Simulation summary

* Ta$_{2}$Nb$_{4}$C$_{3}$N$_{3}$ (P-3m1): HISS electronic DOS in a window of about ±0.4 eV centered on the Fermi energy 0.233 states/eV per atom